| Crystal | Symmetry | Functional | Crystallographic density D_x [g/cc] | Energy above the convex hull of competing phases [meV per atom] | Cohesive energy (E_coh) [eV atom⁻¹] | N(E_F) [per eV per atom] |
|---|---|---|---|---|---|---|
| TiMoSi2 | P4/mbm | r2SCAN | 5.77 | 86 | 5.47 | 0.30 |
| orthorhombic PtCaOF2 | No. 31 | r2SCAN | 7.24 | 92 | 5.13 | 0.03 |
| monoclinic MoNb2O6 | No. 5 | r²SCAN+rVV10 | 6.15 | 63 | 6.65 | 0.18 |
| CeScCdH7 | P-1 | r²SCAN+rVV10 | 4.87 | 78 | 3.06 | 0.10 |